We ran r2SCAN on Li1 O3 Sc2 [Immm] and found that its total magnetic moment per atom is 0.0 Bohr magnetons per atom.

When Hf4 N4 Sc1 [I4/m] is calculated with r2SCAN, the equilibrium crystal shape (ECS) elongation is 1, the Wulff shape flatness is 1.01, the Wulff area fraction of the main facet family is 59.1 %, the area-averaged γ of the equilibrium crystal shape (ECS) is 1.70 J/m2, the energy of formation of a 5 nm nanocrystal is -1.556 eV atom⁻¹ and the sphericity (Wulff construction) is 0.83.

When Ca2 Ni3 O8 [C2/m] is calculated with r2SCAN+U+rVV10, without spin-orbit coupling, at 300 K, the m*_DOS,e is 5.86 m₀ and the hole DOS mass is 6.34 m₀.

We ran r2SCAN+rVV10 on ordered Mg₀.₂₅Cd₀.₇₅Te [Amm2] and found that its B0 is 42 GPa.

When the (101̄2) surface plane of Hf3 N2 Si1 [P6₃/mmc] is calculated with r2SCAN, the surface formation energy is 1.8 J/m2.

We ran r2SCAN on ordered Hf₀.₈Ti₀.₂C [R3̄m] and found that its atomic volume is 12 Å³/atom.

We ran r2SCAN on ZrNbO4F [Cc] and found that its B0 is 97 GPa.

When Ga1 P1 S1 Zn1 [R3m] is calculated with DD-r2SCANH with spin-orbit coupling, the DD-r²SCANH Eg(min. direct) − Eg(fundamental) is 0.13 eV.

When the (001) surface of C2N2Se [Cmce] is calculated with r2SCAN+rVV10, the valence band maximum below the vacuum level is 7.0 eV.

When Na2Al2Si3O10 [Fdd2] is calculated with r2SCAN, the total magnetic moment per atom is 0.0 Bohr magnetons per atom.

We ran r2SCANh on Ba8Sr7CaTi16O48 [I4/mmm] and found that its formation energy is -3.4 eV atom⁻¹.

When the (011̄3) surface plane of N3 Y1 Zr2 [P3̄m1] is calculated with r2SCAN+rVV10, the WF is 2.5 eV.

We ran HSE06 on O4 Sn1 Ti1 [P2/c] and found that its calculated band gap is 4.4 eV.

We ran r2SCAN+U on Mn16 O31 Sb1 [Cm] and found that its formation energy is -1.8 eV atom⁻¹.

When Li5InSe4 [Pmmn] is calculated with r2SCAN, the r2SCAN-calculated ε_inf is 4.40.

When the (221) surface plane of Cu1 Ga2 Pt2 Tb1 [Cmmm] is calculated with r2SCAN, the surface formation energy is 1.4 J/m2.

When a neutral missing N atom (v(N)) in La3 N6 Ta2 [I4/mmm] (nitrogen-rich environment) is calculated with r2SCAN, the E_form is 3.3 eV.

We ran HSE06 on La12Ga20O47S [P1] and found that its calculated Eg (direct) is 3.96 eV, its bandgap calculated with spin–orbit coupling (SOC) is 3.96 eV, its crystallographic density Dx is 6.22 g/cc and its E_hull (compound itself excluded from the hull) is 20 meV per atom.

We ran r2SCAN on Ge1 Li1 Pd6 [Fm3̄m] and found that its total magnetic moment per atom is 0.0 Bohr magnetons per atom.

We ran r2SCAN on the (021) surface plane of Ag1 C1 K1 O3 [Ibca] and found that its surface formation energy is 0.3 J/m2.

When In2 Se4 Sn1 [Pnma] is calculated with HSE06, the calculated Eg (direct) is 1.32 eV.

When the (100) surface plane of Ca1 Cr1 O4 [I4₁/amd] (spin polarisation off) is calculated with r2SCAN, the valence band maximum below the vacuum level is 7.7 eV.

When Rb1 Sb1 [P2₁/c] is calculated with r2SCAN+rVV10, the total magnetic moment per atom is 0.0 Bohr magnetons per atom.

When the (011̄8) surface plane of C3 Hf4 N1 [R3̄m] is calculated with PBEsol, the surface formation energy is 1.9 J/m2.